Calculated properties

Calculations on an O atom (bonded to 2 In and 2 Zn; 3.82 Å from the defect) at an O vacancy holding one H (charge -1; as H on metal; the missing O was bonded to 1 In, 1 Ga and 2 Zn; nearest metals Ga at 2.0 Å, In at 2.1 Å, Zn at 2.3 Å, Zn at 2.4 Å and In at 3.6 Å) in amorphous InGaZnO4 with r2SCAN (remark: not checked against measurements; a learned potential made the glass; it may ionize in a larger cell; metals trap two of the electrons, and in HSE06 such forms are almost never as stable as charge +1; without the cell's charged background, about 0.2 eV higher per unit of positive charge; with the core hole its sign may differ) yield an initial-state O 1s binding-energy shift (relative to its element's mean in the defect-free film) of -0.22 eV and an initial-state O 1s binding-energy shift (relative to the same atom without the defect) of -0.42 eV.